Computed values

r2SCAN meta-GGA run on Y2Ni2Sn in P4/mbm finished: formation energy = -0.60 eV per atom
HSE06 hybrid DFT run on Nb2MoNi in P4/mmm (remark: doubtful: it includes the strain energy of another functional's geometry) finished: formation energy = -0.07 eV per atom
r²SCAN+D3(BJ) run on SrS2O6 in #146 finished: formation energy = -1.90 eV per atom
r2SCAN meta-GGA run on Sc2BiSbS4 in #5 finished: formation energy = -1.40 eV per atom